r²SCAN+D3(BJ) run on trigonal Pt2SnS3Se3 (P3m1) finished: calculated minimum direct energy gap = 1.109 eV